Computed values

With LDA, we obtain for M'-yttrium orthotantalate (P2/c, No. 13) a mean nearest-neighbour (NN) distance of yttrium for a coordination number of 8 of 2.327 Å.